Computed values

[r2SCAN+rVV10] Na2Cu2Te3 [C2/m]: states at the Fermi level = 0.36 per eV per atom
[r2SCAN meta-GGA] intermetallic Zr3CoGa3 [C2/m, no. 12]: states at the Fermi level = 0.52 per eV per atom
[r2SCAN meta-GGA] intermetallic Pd5Cu2Zn2 [Cm, no. 8]: states at the Fermi level = 0.30 per eV per atom
[r2SCAN meta-GGA] intermetallic CuAgZn6 [P4/mmm, no. 123]: states at the Fermi level = 0.19 per eV per atom
[r2SCAN meta-GGA] MgPdAs (magnesium palladium arsenide) [P4/nmm, no. 129]: states at the Fermi level = 0.46 per eV per atom
[r2SCAN meta-GGA] Y5Mn2Bi [I4/mcm]: states at the Fermi level = 0.80 per eV per atom
[r2SCAN meta-GGA] intermetallic Ti2Nb [P21/m, no. 11]: states at the Fermi level = 1.17 per eV per atom
[r2SCAN meta-GGA] CrFe12Ge3 (chromium iron germanide) [Pm-3m, no. 221]: states at the Fermi level = 0.86 per eV per atom